First-principles data

We ran PBE0-D3(BJ) on the gas-phase reaction Fe(iPr-fmd)3 → Fe(iPr-fmd)2 + iPr-fmd (iPr-fmd: N,N'-diisopropylformamidinato) (remark: a ground state's spin is unsure) and found that its shortest Fe-N distance to the leaving group in the reactant geometry is 2.112 angstrom, its longest Fe–N distance to the leaving group in the reactant is 2.119 angstrom, its total Wiberg-Mayer bond order to the dissociating ligand is 0.66, its total Bader charge of the departing ligand in the reactant complex is -0.60 e and its bond snapping energy (electronic, unrelaxed fragments) is 279 kJ/mol.
When the gas-phase reaction Fe(Me-amd)2 → Fe(Me-amd) + Me-amd (Me-amd: N,N'-dimethylacetamidinato) is calculated with PBE0-D3(BJ) (remark: a ground state's spin is unsure), the shortest Fe-N distance to the leaving group in the reactant geometry is 2.034 angstrom, the longest Fe–N distance to the leaving group in the reactant is 2.037 angstrom, the total Wiberg-Mayer bond order to the dissociating ligand is 0.69, the total Bader charge of the departing ligand in the reactant complex is -0.66 e and the bond snapping energy (electronic, unrelaxed fragments) is 418 kJ/mol.